compound; symmetry; theory; result
CaCr3O(PO4)3; P21/m; r2SCAN+U; "electron mass (along a) 1.4 m_e; electron mass (along b) 7.8 m_e"
CoPaTe2; R3m; r2SCAN+rVV10; "electron mass (in the ab plane) 4.3 m_e; electron mass (along c) 2.5 m_e"
RbAgGa2Cl8; P-3; r2SCAN+rVV10; "electron mass (in the ab plane) 0.47 m_e; electron mass (along c) 0.49 m_e"
K2ICl; R-3m; r2SCAN+rVV10; "electron mass (in the ab plane) 0.43 m_e; electron mass (along c) 0.37 m_e"
NaSr2LaSe4; P2/m; r2SCAN+rVV10; "electron mass (along [101]) 0.35 m_e; electron mass (along b) 0.35 m_e; electron mass (along [10−1]) 3.6 m_e"
CaZnO2; Pna21; r2SCAN; "electron mass (along a) 0.36 m_e; electron mass (along b) 0.40 m_e; electron mass (along c) 0.40 m_e"
Zr3Ni4Bi2Sb2; I-42m; r2SCAN; "electron mass (in the ab plane) 1.4 m_e; electron mass (along c) 0.47 m_e"
Pr2(C2O4)3·6H2O; P-1; r2SCAN+rVV10; electron mass (along a) 6.3 m_e